Simulation summary

r2SCAN on HSE06 geometries run on cubic BN [No. 216], nitrogen-on-boron antisite defect, charge +1, spin 1/2, about C3v symmetry, nucleus: B with 4 N at 1.55 to 1.57 Å, 3.79 Å from the atom with the most spin, mean of 3 alike (remark: in a test radical the isotropic part was over 25% off the all-electron value) finished: isotropic ¹¹B hyperfine coupling constant = 4.09 MHz, A_dip(¹¹B) (A∥ = A_iso + 2A_dip) = 0.76 MHz
r2SCAN on HSE06 geometries run on Si2N2O [Cmc21], Al on Si's site next to B on Si's site, charge +1, spin 3/2, about C1 symmetry, nucleus: B with 1 O at 1.43 Å and 3 N at 1.54 to 1.66 Å, part of the defect, 1.59 Å from the atom with the most spin (remark: in a test radical the isotropic part was over 25% off the all-electron value) finished: isotropic ¹¹B hyperfine coupling constant = -12.5 MHz, A_dip(¹¹B) (A∥ = A_iso + 2A_dip) = 0.52 MHz
DD-PBE0 on HSE06 geometries run on hexagonal GaN, substitutional boron on the gallium site neighboring a beryllium interstitial defect, charge +1, spin 1/2, about Cs symmetry, nucleus: B with 3 N at 1.51 to 1.65 Å and 1 Be at 1.89 Å, part of the defect and with the most spin (remark: this charge is never the stable one) finished: isotropic ¹¹B hyperfine coupling constant = 232 MHz, A_dip(¹¹B) (A∥ = A_iso + 2A_dip) = 32.9 MHz, ¹¹B nuclear quadrupole coupling eQV_zz/h = 1.07 MHz, integrated spin magnetization in the atom's Voronoi volume = 0.491 electrons
r2SCAN on HSE06 geometries run on w-AlN, substitutional boron on the aluminum site neighboring substitutional zirconium on the aluminum site, charge 0, spin 1/2, about C1 symmetry, nucleus: B with 4 N at 1.59 to 1.72 Å, part of the defect, 3.15 Å from the atom with the most spin (remark: in a test radical the isotropic part was over 25% off the all-electron value) finished: isotropic ¹¹B hyperfine coupling constant = 40.2 MHz, A_dip(¹¹B) (A∥ = A_iso + 2A_dip) = 2.14 MHz
DD-PBE0 on HSE06 geometries run on β-Si3N4 [P63/m], B on Si's site next to Mg on Si's site, charge -2, spin 1/2, about Cs symmetry, nucleus: B with 4 N at 1.56 to 1.63 Å, part of the defect, 1.56 Å from the atom with the most spin finished: isotropic ¹¹B hyperfine coupling constant = -21.5 MHz, A_dip(¹¹B) (A∥ = A_iso + 2A_dip) = 2.58 MHz, ¹¹B nuclear quadrupole coupling eQV_zz/h = 0.37 MHz, integrated spin magnetization in the atom's Voronoi volume = -0.010 electrons
DD-PBE0 on HSE06 geometries run on 3C-SiC [No. 216], substitutional boron on the silicon site neighboring a carbon-on-silicon antisite defect, 3C polytype, charge 0, spin 1/2, about Cs symmetry, nucleus: B with 3 C at 1.64 Å, part of the defect, 2.61 Å from the atom with the most spin finished: isotropic ¹¹B hyperfine coupling constant = 2.00 MHz, A_dip(¹¹B) (A∥ = A_iso + 2A_dip) = 1.78 MHz, ¹¹B nuclear quadrupole coupling eQV_zz/h = 3.96 MHz, integrated spin magnetization in the atom's Voronoi volume = 0.029 electrons
DD-PBE0 on HSE06 geometries run on periclase (MgO), substitutional boron on the magnesium site neighboring a hydrogen interstitial defect, charge +1, spin 1/2, about Cs symmetry, nucleus: B with 3 O at 1.47 to 1.51 Å, 1 H at 1.56 Å and 3 Mg at 2.49 to 2.52 Å, part of the defect and with the most spin (remark: this charge is never the stable one) finished: isotropic ¹¹B hyperfine coupling constant = 347 MHz, A_dip(¹¹B) (A∥ = A_iso + 2A_dip) = 32.7 MHz, ¹¹B nuclear quadrupole coupling eQV_zz/h = -0.68 MHz, integrated spin magnetization in the atom's Voronoi volume = 0.338 electrons